At the DFT-LDA level, ordered Hf₀.₂₅Zr₀.₂₅Ti₁.₅Mn (space group #139) (remark: doubtful: it includes the strain energy of another functional's geometry) shows a formation energy referenced to the P4/mmm phases of ZrTi₃Mn₂ and HfTi₃Mn₂ of -0.207 meV/atom.